Calculated properties

compound & symmetry & method & large-polaron binding energy for holes [meV] & large-polaron binding energy for electrons [meV] \\
\hline
alarsite (aluminum arsenate) & - & DFT-r2SCAN & 574 & 142 \\
Pb2ZrTiO6 & I4mm & DFT-r2SCAN & 112 & 164 \\
cubic zinc peroxide & - & DFT-r2SCAN & 159 & 191 \\
rhombohedral scandium tungsten oxide Sc$_{6}$WO$_{12}$ & R$\bar{3}$ & DFT-r2SCAN & 256 & 493 \\
orthorhombic calcium cadmium arsenide Ca$_{2}$CdAs$_{2}$ & Cmc2$_{1}$ & DFT-r2SCAN & 20 & 12 \\
tetragonal MgGeP$_{2}$ (magnesium germanium phosphide) & I$\bar{4}$2d & DFT-r2SCAN & 13 & 12 \\
cubic Ga$_{8}$As$_{7}$P & F$\bar{4}$3m & DFT-r2SCAN & 6 & 2 \\
MgCd7Te8 & F-43m & DFT-r2SCAN & 17 & 7 \\
Ruddlesden-Popper Ba$_{2}$ZrO$_{4}$ & - & DFT-r2SCAN & 269 & 167 \\
tetragonal HfGeO$_{4}$ (hafnium germanate) & I4$_{1}$/a & DFT-r2SCAN & 339 & 162 \\
perovskite YGaO$_{3}$ & Pnma & DFT-r2SCAN & 323 & 128 \\
zinc-blende gallium phosphide & F$\bar{4}$3m & DFT-r2SCAN & 10 & 9 \\